layered perovskite Sr2VO4; r2SCAN+SOC; net magnetization: 0.14 μ_B/atom
MoTeS4 in P2/m, under biaxial strain of +1% in the (100) plane; r2SCAN+rVV10; net magnetization: 0.33 μ_B/atom